Simulation summary

We ran GW (G₀W₀@PBEsol) on orthorhombic Sr3BaO8 (Pmm2, #25) (under +3.38% shear between [001] and [100]) and found that its calculated Eg is 4.78 eV.
We ran LDA on Pt3SSe5 (P31m) (+1.5% uniaxial strain along [11-20]) (remark: doubtful: it relaxed to a cell whose proportions differ from the given one's by over 8%) and found that its strain energy Es is 1.930 meV/atom and its σ_uniaxial (tensile > 0) is 2.286 GPa.
When monoclinic Ga6PAs5 (C2, #5) (uniaxially strained by +1% along [100]) is calculated with PBEsol, the electron band mass is 0.04 m₀.
We ran HSE06 on trigonal Sn2BaTe3 (P-3m1, #164) (uniaxially strained by +1.2% along [0001]) and found that its calculated Eg is 0.99 eV.
When hexagonal Nb3Zr3Ge2Si (P-62m, #189) is calculated with LDA, the calculated Eg is 0.00 eV.
We ran PBEsol on tetragonal HfCa2GeO6 (I4/m, #87) and found that its photon energy at which the absorption coefficient reaches 10 μm⁻¹ is 5.257 eV, its R at 589 nm is 12.91 %, its RI at 589 nm is 2.122 and its extinction coefficient κ (λ = 589 nm) is 0.000.
When tetragonal GaIn4N5 (I-4m2, #119) is calculated with r2SCAN, the stiffness matrix element C44 is 91.13 GPa, the ν (Hill average) is 0.314, the Vickers hardness predicted by an empirical model is 9.479 GPa, the polycrystalline P-wave velocity is 5.858 km s⁻¹, the vt (polycrystal) is 3.049 km s⁻¹ and the Debye temperature from elastic constants is 414.4 K.
We ran HSE06 on NbTa4PtAl2 (Pm) and found that its atomic volume is 16.8 Å3/atom.
When orthorhombic NiCoRuTa (Pmmm, #47) is calculated with HSE06, the magnetization M is 0.40 μB/atom.
When CsAgC2 (P42/mmc) is calculated with r2SCAN, the calculated lowest direct band-gap energy E_dir is 2.665 eV.
When fcc Au (uniaxially strained by +2.4% along [110]) is calculated with HSEsol, the density of states N(E) averaged over approximately EF ± 0.2 eV is 0.232 states/eV per atom and the average Fermi velocity is 16.50 10⁵ m/s.
When hexagonal Cu4Zr3SiGe (P-6, #174) is calculated with r2SCAN, the D_calc is 7.428 g/cc, the mean NN distance is 2.510 Å, the unit-cell parameter a is 6.371 Å, the unit-cell parameter c is 3.998 Å and the average Zr-site bond length (15 nearest neighbors) is 3.010 Å.
We ran MACE-MPA-0 (machine-learned potential) on orthorhombic Cu4P2O9 (Pnma, #62) (remark: without LO-TO splitting) and found that its highest-frequency Γ mode without LO–TO splitting is 1064 cm^-1.
When orthorhombic ZrCaO3 (Cmcm, #63) is calculated with AM05, the direction-averaged hole mass mh (harmonic mean) is 1.015 m₀.
When hexagonal Zr6TiSc (P-6m2, #187) is calculated with r2SCAN, the unit-cell parameter a is 6.437 Å, the unit-cell parameter c is 5.069 Å, the D_calc is 5.845 g/cc and the mean NN distance is 3.129 Å.
We ran PBEsol on TiTaCr2C4 (R-3m) and found that its density of states N(E) averaged over approximately EF ± 0.2 eV is 0.695 states/eV per atom.